Computed values

At the MS1 level, KF2 (I4/mmm) shows an atomic volume of 17.2 Å^3/atom.

At the PBEsol level, the Ba-Ni-In compound BaNiIn (P6₃/mmc) shows an atomic volume of 27.3 Å^3/atom.

According to optB88-vdW, magnesium zinc lead bromide (MgZnPb₂Br₈) (C2/m) (uniaxial strain ε = -4.5% along [010]) has a lowest zone-center optical phonon frequency (negative if imaginary) of 26.02 cm⁻¹.

According to PBEsol, the Mg-Au compound Mg₅Au₃ (Cmmm) (remark: without LO-TO splitting) has a maximum zone-center phonon frequency (no LO-TO splitting) of 338 cm⁻¹.